Simulation summary

Formula	System	Theory	Remark	Bond length O-Hf [Å]	Bond length O-Hf (to the adsorbate) [Å]	Hydrogen-bond length from H to its acceptor (accepted from O) [Å]
hydroxylated m-HfO2(-111) with terminal and bridging OH coverages of 2.3 and 2.3 nm⁻²	surface O atom (bonded to Hf, and to Hf of the adsorbate; accepting an H bond from O; level with the adsorbate-free surface's top heavy atom) beside the adsorbed product of the step O-Hf(NEt2)3* + H2O → O-Hf(NEt2)2(OH)* + HNEt2 (earlier: Hf(NEt2)4 binds at O-H and loses NEt2 as HNEt2), coverage 0.76 per nm²	r²SCAN+rVV10	the product may have lower forms	2.07	1.92	1.90